Formula & Symmetry & System & Functional & Remark & ΔE$_{sub}$ [eV] \\
\hline
corundum-type Ti$_2$O$_3$ & - & Cd dopant on a Ti site, substitution level 1/16 & r2SCAN meta-GGA & - & 4.1 \\
tetragonal scandium gallium aluminum nitride (Sc$_2$GaAl$_3$N$_6$) & #99 & Y dopant on a Sc site (site 1 of 2), substitution level 1/8 & SCAN+rVV10 & doubtful: it includes the strain energy of another functional's geometry & 1.9 \\
monoclinic intermetallic SrPt$_3$ & #12 & Ag dopant on a Pt site (site 2 of 3), substitution level 1/27 & HSE06 hybrid DFT & doubtful: it includes the strain energy of another functional's geometry & 0.2 \\
tetragonal barium manganese oxide (Ba$_2$MnO$_4$) & #139 & Rb dopant on a Ba site, substitution level 1/10 & r2SCAN meta-GGA & not the ground state & 4.4 \\